With G0W0 from r2SCAN, with spin-orbit coupling where it matters, averaged at 300 K, over all directions, we obtain for Ca₂Hf₇O₁₆ [R-3] an average hole effective mass (G0W0) of 4.25 m0. Calculations on NaInS₂ [R-3m] with G0W0 from r2SCAN, with spin-orbit coupling where it matters, averaged at 300 K, over all directions yield an average hole effective mass (G0W0) of 0.895 m0.